Calculated properties

crystal & space group & theory & average volume per atom [Å³ per atom] \\
\hline
orthorhombic B$_2$C$_2$Mg & Pnnm, No. 58 & DFT (r2SCAN) & 9.2 \\